| Crystal | Symmetry | Functional | Result |
|---|---|---|---|
| yttrium ruthenium arsenide YRu₂As₂ | No. 139 | DFT-r2SCAN | unscreened plasma energy of free electrons 4.07 eV; least unscreened plasma energy over polarisations 3.27 eV; lowest plasmon 19.17 eV; sunlight absorbed by an opaque piece 49 %; daylight through a 10 nm film 28 %; width of hyperbolic range 0.00 eV |
| Ag₄Al₃ intermetallic | No. 8 | DFT-r2SCAN | unscreened plasma energy of free electrons 6.42 eV; least unscreened plasma energy over polarisations 5.51 eV; lowest plasmon 10.00 eV; plasmonic quality −ε1/ε2 at 633 nm 1.0; sunlight absorbed by an opaque piece 22 %; daylight through a 10 nm film 20 % |
| Sc6MoBi2 | P-62m | DFT-r2SCAN | unscreened plasma energy of free electrons 1.15 eV; least unscreened plasma energy over polarisations 0.94 eV; lowest plasmon 14.25 eV; plasmonic quality −ε1/ε2 at 633 nm 0.00; sunlight absorbed by an opaque piece 49 %; daylight through a 10 nm film 30 % |
| Sc5Au4Al | P4/mmm | DFT-r2SCAN | unscreened plasma energy of free electrons 4.50 eV; least unscreened plasma energy over polarisations 3.54 eV; lowest plasmon 12.22 eV; plasmonic quality −ε1/ε2 at 633 nm 0.28; sunlight absorbed by an opaque piece 44 %; daylight through a 10 nm film 43 % |
| ErFe4Al8 | I4/mmm | DFT-r2SCAN | unscreened plasma energy of free electrons 3.98 eV; least unscreened plasma energy over polarisations 3.02 eV; lowest plasmon 17.52 eV; sunlight absorbed by an opaque piece 44 %; daylight through a 10 nm film 29 %; width of hyperbolic range 0.00 eV |
| NiAsSe | No. 29 | DFT-r2SCAN | unscreened plasma energy of free electrons 3.83 eV; least unscreened plasma energy over polarisations 3.66 eV; lowest plasmon 20.90 eV; sunlight absorbed by an opaque piece 47 %; daylight through a 10 nm film 22 %; width of hyperbolic range 0.00 eV |
| HfPdPt intermetallic | No. 164 | DFT-r2SCAN | unscreened plasma energy of free electrons 5.48 eV; least unscreened plasma energy over polarisations 5.41 eV; lowest plasmon 13.24 eV; sunlight absorbed by an opaque piece 41 %; daylight through a 10 nm film 27 %; width of hyperbolic range 0.00 eV |
| Ba₂RhPt intermetallic | No. 38 | DFT-r2SCAN | unscreened plasma energy of free electrons 3.12 eV; least unscreened plasma energy over polarisations 1.93 eV; lowest plasmon 7.20 eV; sunlight absorbed by an opaque piece 57 %; daylight through a 10 nm film 34 %; width of hyperbolic range 0.00 eV |